First-principles data

Q: What does HISS give for Mg replacing Ga near the interface between pseudomorphic Al0.25Ga0.75N and the GaN(0001) substrate (4.0 Å into the Al0.25Ga0.75N from interface 1, the Ga face, (0001), of GaN against Al0.25Ga0.75N) (remark: one site in one model; shallow levels aren't counted)?
A: The stable defect charge at EF − EV = 0, with EV that of GaN is 0.00 e and the q (EF at GaN CBM) is -1 e.

Task: estimate the TASK result for O_i near the HfO2/GaN(0001) interface (depth 4.4 Å in a-HfO2 from interface 2 (N-face GaN (000-1) against HfO2), coordinated by 3 Hf and 1 O at q = 0, by 4 Hf at q = -2) (remark: one site in one model; shallow levels aren't counted; includes a wider rearrangement of the stack).
Answer: stable defect charge at EF − EV = 0, with EV that of GaN 0.00 e and q (EF at GaN CBM) -2 e

Task: estimate the DFT-r2SCAN result for Si on Ga's site with added H near the interface of Al2O3 on GaN(0001) (6.1 Å into the GaN from interface 1, the Ga face, (0001), of GaN against Al2O3) (remark: one site in one model; shallow levels aren't counted; the passivant doesn't stay bonded at the defect).
Answer: stable defect charge at EF − EV = 0, with EV that of GaN 2 e and q (EF at GaN CBM) 0.00 e

Q: What does TASK give for the oxygen-vacancy–hydrogen complex near the interface of SiO2-capped polar GaN (amorphous SiO2 on GaN(000-1) (N face), interface no. 2, 1.4 Å from the interface into the SiO2) (remark: one site in one model; shallow levels aren't counted; the passivant doesn't stay bonded at the defect; a nearby site is lower; a lower state of another sort isn't counted; includes a wider rearrangement of the stack)?
A: The stable defect charge at EF − EV = 0, with EV that of GaN is 3 e and the q (EF at GaN CBM) is 1 e.

Task: estimate the DFT-r2SCAN result for an N vacancy with added H and F near the interface of Si3N4 on the polar faces of GaN (1.2 Å into the amorphous Si3N4 from interface 1, the Ga face, (0001), of GaN against Si3N4) (remark: one site in one model; shallow levels aren't counted).
Answer: stable defect charge at EF − EV = 0, with EV that of GaN 3 e and q (EF at GaN CBM) 1 e

Q: What does DFT-HSE06 give for an Al vacancy near the pseudomorphic Al0.5Ga0.5N/GaN(0001) interface (6.0 Å into Al0.5Ga0.5N from interface 2, the N-polarity (000-1) surface of GaN adjoining Al0.5Ga0.5N, 4 N first neighbours) (remark: one site in one model; shallow levels aren't counted; the defect moves or rebonds away from this site)?
A: The stable defect charge at EF − EV = 0, with EV that of GaN is 3 e and the q (EF at GaN CBM) is -3 e.

Q: What does DFT-HSE06 give for the H-decorated V_O near the interface between Al2SiO5 and GaN(0001) (amorphous Al2SiO5 on GaN(0001) (Ga face), interface no. 1, 0.8 Å from the interface into the Al2SiO5) (remark: one site in one model; shallow levels aren't counted; the passivant doesn't stay bonded at the defect)?
A: The stable defect charge at EF − EV = 0, with EV that of GaN is 3 e and the q (EF at GaN CBM) is 1 e.